First-principles data

Compound; Case; Functional; Remark; Electronic density of states D(E_F) in cation layer 7 [per eV per cation]; Electronic density of states D(E_F) in cation layer 8 [per eV per cation]
polar Pca2_1 Hf₀.₅Zr₀.₅O₂(001) slab between the Ti faces of two TiN(111) electrodes shorted together; 8 cation planes thick, ordered alloy, rock-salt TiN strained to fit the film, abrupt single-domain model, polarization counted from cubic fluorite, with 1/2 O removed and 1/2 F added for each outermost cation at its top interface, polarized toward the top interface, planes counted from the interface that the polarization points away from; r2SCAN+rVV10; not checked against measurements; 0.052; 0.26